Simulation summary

α-Al₂O₃ (R3̄c, rhombohedral), complex of a Hf-on-Al substitution and a Si-on-Al substitution, charge -2 by r2SCAN => QTAIM charge of a single Al atom 5.9 Å away from the defect centre 2.51 e, ⟨q_Bader⟩ over 3 O atoms at 6.1 Å from the defect centre -1.65 e